## pseudomorphic V on fcc Co(111)
r²SCAN+rVV10 results
remark: this method missed its lab check on wetting
energy per atom to add ML 1, referenced to strain-free bulk metal (negative if wetting): 0.46 eV
energy cost per atom of growing monolayer 2 from strain-free bulk metal: 0.16 eV
energy cost per atom of growing monolayer 3 from strain-free bulk metal: 0.26 eV
Δγ = (EML/sub − E_sub − N E_bulk)/A: 1.39 J/m²
monolayer binding energy per adatom, relative to atoms in vacuum, for the first ML (> 0 if bound): 4.45 eV
energy per atom to bury the first monolayer beneath the top substrate layer: -0.19 eV

## pseudomorphic Pd on Re(0001)
r²SCAN+rVV10 results
remark: this method missed its lab check on wetting; this method wrongly makes the bulk metal magnetic
energy per atom to add ML 1, referenced to strain-free bulk metal (negative if wetting): -0.57 eV
energy cost per atom of growing monolayer 2 from strain-free bulk metal: -0.13 eV
energy cost per atom of growing monolayer 3 from strain-free bulk metal: 0.11 eV
Δγ = (EML/sub − E_sub − N E_bulk)/A: -1.39 J/m²